{"compound": "Fe6Ge2C", "space_group": "P4/mmm", "method": "DFT-r2SCAN", "3d orbital population per Fe atom (occupied states)": 6.7, "normalized first moment of the occupied Fe 3d projected density of states about EF [eV]": -2.90, "4s orbital population per Ge atom (occupied states)": 1.5, "normalized first moment of the occupied Ge 4s projected density of states about EF [eV]": -9.88, "4p orbital population per Ge atom (occupied states)": 3.2, "normalized first moment of the occupied Ge 4p projected density of states about EF [eV]": -4.43}